{"formula": "wurtzite zinc sulphide", "case": "[0001] axis strained by +2.4%, remaining dimensions unchanged", "xc": "SevenNet-0 (machine-learned potential)", "strain energy [meV/atom]": 4.294, "uniaxial normal stress (compression negative) [GPa]": 2.806}
{"formula": "ordered GeS₀.₅Te₀.₅", "sg": "R3m", "case": "(0001) biaxial strain, ε = +1.5%", "xc": "LDA (VWN)", "directionally averaged hole effective mass (harmonic mean) [m_e]": 0.173}
{"formula": "SnSi₂", "sg": "P3m1", "xc": "PET-OMAD-S (machine-learned potential)", "atomic volume [A^3/atom]": 24.5}
{"formula": "scheelite-type BaWO4", "sg": "I41/a", "xc": "LDA", "calculated lowest direct bandgap [eV]": 4.794}